Computed values

| Crystal | Symmetry | System | Method | Remark | Result |
|---|---|---|---|---|---|
| theta-Al2O3 | C2/m | N on O's site next to interstitial H, charge -1, spin 1/2, on the O site with 3 Al at a mean 1.83 Å, about Cs symmetry, nucleus: O with 3 Al at 1.79 to 1.86 Å, 2.39 Å from the atom with the most spin, mean of 2 alike | PBEsol on HSE06 geometries | this charge is never the stable one | isotropic ¹⁷O hyperfine coupling a -68.5 MHz; axial ¹⁷O hyperfine coupling b (A∥ = a + 2b) -3.74 MHz; quadrupole coupling eQVzz/h of ¹⁷O 2.83 MHz; net spin on the atom (in its Voronoi cell) 0.033 electrons |
| a shorted capacitor of wurtzite Al0.67Sc0.33N (0001) between Mo(110) electrodes | - | 8 cation planes thick, ordered alloy with zigzag chains of the rarer cation, at +1% biaxial strain, bcc Mo strained to fit the film, abrupt single-domain model | PBEsol on r²SCAN+rVV10 geometries | the same calculation in HSE06 missed its lab check | electron barrier (interface that the polarization points away from) 0.71 eV; electron barrier (interface that the polarization points toward) 1.00 eV; hole barrier (interface that the polarization points away from) 1.93 eV; hole barrier (interface that the polarization points toward) 1.64 eV |
| 4H-SiC | P63mc | Cl on C's site next to vanadium (V, which isn't a vacancy) on Si's site, 4H polytype, charge +1, spin 3/2, on the quasi-cubic site of C and the quasi-cubic site of Si, about Cs symmetry, nucleus: V with 4 C at 1.98 to 2.43 Å and 1 Cl at 2.35 Å, part of the defect and with the most spin | HSE06 | not checked against measurements | quadrupole coupling eQVzz/h of ⁵¹V -3.86 MHz; field-gradient asymmetry η 0.10 |
| otherwise clean Ge(001)-2×1 | - | reaction Si2H5* → SiH(SiH3)* + H* (decomposition of an adsorbed fragment; the group's H moves to a surface Ge atom that is bonded to its site, and its Si atom bonds to a surface Ge atom that is bonded to its site) at neighbouring atoms of two dimers in one row (Ge-Si2H5 and Ge-H), 2.56 nm² cell | r²SCAN+rVV10 | not checked against measurements | reaction energy (to the product, at the best site found) -0.10 eV |
| amorphous Al$_{2}$O$_{3}$ film on amorphous InGaZnO$_{4}$ | - | O atom (bonded to 2 Al at 1.77 to 1.79 Å and 1 In at 2.01 Å; bonded to the added In; 0.7 Å into the amorphous Al2O3 from the interface) at In on Al's site (charge 0; 1.4 Å into the amorphous Al2O3 from the interface) in a stack | HSE06 | one small model of the interface; includes a wider rearrangement of the stack; atoms move off their sites | intrinsic-atomic-orbital (IAO) charge of O (ground state) -0.88 e |
| Ge dangling bond (backed by two Si and one Ge) with added OH near the interface of SiO2 on relaxed Si0.5Ge0.5(001) | - | depth in Si$_{0.5}$Ge$_{0.5}$ = 0.5 Å, relative to interface 2 | HSE06 | one site in one model; the passivant doesn't stay bonded at the defect; the defect moves or rebonds away from this site; its rebonding leaves an atom further out short of a bond | net spin moment (charge state -2) 0.00 μB |
| acid dissociation equilibrium [Fe(C$_{3}$H$_{4}$N$_{2}$)$_{2}$(H$_{2}$O)$_{4}$]³⁺ ⇌ [Fe(C$_{3}$H$_{4}$N$_{2}$)$_{2}$(OH)(H$_{2}$O)$_{3}$]²⁺ + H⁺ in water | - | ligand, in any protonation state: imidazole | PBE0-D3(BJ)/SMD//B3LYP-D4 with no outer waters and a literature proton hydration energy | the same calculation in ωB97M-V/SMD missed its lab check; the method's mean absolute error on like measurements is 4.1 log units | pKa at 25 °C -2.5 |
| bond-breaking attack by aqueous F⁻ on the Si–O bond of the Hf-silicate model cluster SiF$_{3}$–OHf(OH)$_{3}$ | - | 3 additional explicit H₂O, etchant at 1 mol L⁻¹, associative reaction path | ωB97M-V/SMD//B3LYP-D4 | this method missed its lab check; includes the metal's uptake of water; the metal may hold too few waters; forms with a further bridge, which can be much lower, were left out | electronic energy of the third intermediate relative to the separated reactants (adduct) -162.6 kJ/mol; electronic energy of the fourth transition state relative to the separated reactants (Si-O breaks) -119.7 kJ/mol; electronic energy of the product complex relative to the separated reactants -133.8 kJ/mol |
| amorphous Ga-Zn oxide (Ga:Zn = 1:5) | - | O atom (bonded to 4 Zn; 2.69 Å from the defect) at an O vacancy holding one H (charge +1; as H on metal; the missing O was bonded to 1 Ga and 3 Zn; nearest metals Ga at 1.8 Å, Zn at 2.1 Å, Zn at 2.6 Å, Zn at 2.8 Å and Ga at 3.2 Å) | r2SCAN | not checked against measurements; a learned potential made the glass; without the cell's charged background, about 0.2 eV higher per unit of positive charge; with the core hole its sign may differ | initial-state O 1s binding-energy shift (relative to its element's mean in the defect-free film) 0.26 eV; initial-state O 1s binding-energy shift (relative to the same atom without the defect) 0.30 eV |
| an extra Ru atom in amorphous CaMgSi2O6 | - | charge -1, mean over cells' lowest sites | r2SCAN | a learned potential made the glass | Bader charge of Ru -0.47 e; net spin moment 1 μB |
| interstitial O atom close to the interface between SiO$_{2}$ and 4H-SiC(11$\bar{2}$0) | - | in a-SiO$_{2}$, 0.0 Å from interface 1, nearest neighbours 3 Si (q = +2) and 2 Si (q = -2), E$_{F}$ at the top of the 4H-SiC valence band, vs. O$_{2}$ molecules | r2SCAN | one site in one model; includes a wider rearrangement of the stack; the defect moves or rebonds away from this site; its depth differs with its charge; not checked against measurements | formation energy (charge +2) -2.33 eV; formation energy (charge +1) -1.42 eV |
| regular O atom (as a self-trapping site) near the interface of amorphous Al2O3 on amorphous InGaZn4O7 | - | interface 1, depth 5.6 Å into a-InGaZn$_{4}$O$_{7}$, CN(In) = 1, CN(Zn) = 2 | HISS | one site in one model; the glass itself may hold the carrier; the same calculation in HSE06 missed its lab check | transition level above valence band of amorphous InGaZn4O7 (+1/0) 0.32 eV |
| molybdenum hemicarbide | Pbcn, no. 60 | substitutional K impurity at the Mo site | PBEsol on r²SCAN geometries | not checked against measurements | solution energy (against bulk K and bulk Mo) 6.00 eV |
| CuAu-I ordered InGaAs2 | P-4m2 | Te on As's site next to a vacancy of Ga, an ordered alloy, in its lowest form at each charge | HSE06 | not checked against measurements | transition level above valence band (-1/-2) 0.35 eV; pressure coefficient of the transition level's height above the valence band (-1/-2) -15 meV/GPa; pressure coefficient of the transition level's depth below the conduction band (-1/-2) 119 meV/GPa |
| hydroxylated monoclinic ZrO$_{2}$($\bar{1}$11) with 2.3 singly coordinated (terminal) OH, 2.3 bridging OH and 2.3 H$_{2}$O per nm² | - | reaction O-H* + SiH3(NiPr2) → O-SiH3* + HNiPr2 (first ligand exchange), 1.33 nm² surface cell | transition-state theory on ωB97M-V//r²SCAN+rVV10 | r2SCAN+rVV10 missed its lab check on barriers; other bonds change too; the products lie above the transition state | log10 of the rate constant of crossing the barrier in s⁻¹ (from the adsorbed state, 100 °C) 11.7; log10 of the rate constant of crossing the barrier in s⁻¹ (from the adsorbed state, 200 °C) 12.0 |
| tantalum diboride | P6/mmm, no. 191 | migration of the Li interstitial | r2SCAN | - | magnetic moment of Li (in the lowest state) 0 μB; relaxation volume (in the lowest state) 15.2 Å³; shortest Li-B distance (in the lowest state) 1.93 Å |
| Nb on Mo's site beside F on S's site in free-standing monolayer 2H-MoS2 | - | - | rev-vdW-DF2 | a lower bound, as the guest's own compounds aren't counted; not checked against measurements | formation energy when neutral (Mo-rich, with Nb from bcc Nb and F from F2 gas) -3.64 eV; formation energy when neutral (S-rich, with Nb from bcc Nb and F from F2 gas) -4.97 eV |
| an O vacancy with added NH near the interface of amorphous Al2O3 on amorphous SiO2 | - | 1.2 Å into the amorphous Al2O3 from interface 1 | r2SCAN | one site in one model; a nearby site is lower; a lower state of another sort isn't counted; includes a wider rearrangement of the stack; a lower structure may be missing; the passivant doesn't stay bonded at the defect; not checked against measurements | binding energy (positive if bound) relative to a free NH radical (charge +2 before and after) 2.05 eV; binding energy (positive if bound) relative to a free NH radical (Fermi level at the VBM of amorphous Al2O3) 2.05 eV |
| ordered AlSb$_{0.125}$As$_{0.875}$ | F$\bar{4}$3m, no. 216 | substitutional Ta impurity at the Al site, ordered-alloy host, Wyckoff position 16e, coordinated by 4 As atoms (mean bond length 2.48 Å) | G₀W₀@r²SCAN + r²SCAN relaxation energies | spin-orbit coupling matters here, and is left out; less sure for a partly filled d or f shell; not converged with the cell's size; not checked against measurements | transition level above valence band (+2/+1) 0.47 eV |
| diamond (carbon) | - | substitutional O atom, spin-polarized, total moment 1 μB at charge state -1 and 0 μB at charge state -2 | HSE06 | such barriers missed their lab check, and real ones can be far lower | classical capture barrier from the configuration-coordinate curves (electron capture at charge -1) 0.00 eV; Marcus capture barrier (electron capture at charge -1) 0.00 eV |
| amorphous In-Ga-Zn oxide (In:Ga:Zn = 2:3:1) | - | O atom (bonded to 3 In; 3.73 Å from the defect) at interstitial H (charge +1; as a hydroxyl; nearest metals Ga at 2.3 Å, In at 2.6 Å, In at 2.7 Å, In at 2.9 Å and In at 2.9 Å) | r2SCAN | not checked against measurements; a learned potential made the glass; without the cell's charged background, about 0.2 eV higher per unit of positive charge; with the core hole its sign may differ | initial-state O 1s binding-energy shift (relative to its element's mean in the defect-free film) -0.30 eV; initial-state O 1s binding-energy shift (relative to the same atom without the defect) 0.24 eV |
| amorphous Ga-Zn-O with Ga:Zn = 1:2 | - | Ga atom (bonded to 4 O at 1.83 to 1.87 Å) (the 2nd highest in coupling of 3 such), melt-quench model no. 5, without defects | r²SCAN with semicore states | such values missed their lab check; a learned potential made the glass | quadrupole coupling C_Q of ⁷¹Ga 12.3 MHz |
| pristine Al(111) | - | ordered monolayer of the thiol C11H24OS (R-SH → RS* + ½ H2, R = 11-hydroxyundecyl), 4.84 molecules/nm², 1 per cell | r²SCAN+rVV10 on rev-vdW-DF2 geometries | not checked against measurements | work function of the uncoated surface 4.21 eV |
| bare MgO(100) surface | - | ordered monolayer of the amine C10H6F17N (R-NH2 → RNH2*, R = 1H,1H,2H,2H-perfluorodecyl), 3.79 molecules/nm², 2 per cell | BEEF-vdW on rev-vdW-DF2 geometries | not checked against measurements | reaction energy per molecule (from the uncoated surface and the gas, negative if favourable) -1.39 eV |